Simulation summary

r2SCAN molecular dynamics gives one impact of a neutral 50 eV Ar atom on Si(100)-2×1 fully covered by H-Si-Si-H dimers (impact along the surface normal, aimed at 0.1 Å from the centre of the broadest gap between the top-lying atoms, b = 1.91 Å relative to Si 1.2 Å below the top and b = 0.15 Å relative to Si 2.5 Å below the top, slab at 0 K, depths from the host's highest atom, sign negative above it) (remark: one trajectory, not a mean) a kinetic energy of the impinging particle at a simulation time of 26.9 fs of 26.35 eV, a kinetic energy of the impinging particle at a simulation time of 29.2 fs of 12.32 eV, a kinetic energy of the impinging particle at a simulation time of 120.6 fs of 0.22 eV, a kinetic energy of the impinging particle at a simulation time of 246 fs of 0.06 eV, a kinetic energy of the impinging particle at a simulation time of 413.2 fs of 0.06 eV and a kinetic energy of the impinging particle at a simulation time of 538.6 fs of 0.02 eV.
r2SCAN molecular dynamics predicts that one impact of a neutral 25 eV Ar atom on hydroxylated monoclinic HfO2(-111), with 2.3 terminal OH, 2.3 bridging OH and 2.3 H2O per nm² (perpendicular incidence, path 1.16 Å from H lying 0.2 Å above the top and 1.18 Å from O lying 0.3 Å below the top, slab temperature 0 K, at the time of largest force on the projectile) (remark: the total energy wasn't well conserved; one trajectory, not a mean) has a projectile kinetic energy of 1.37 eV.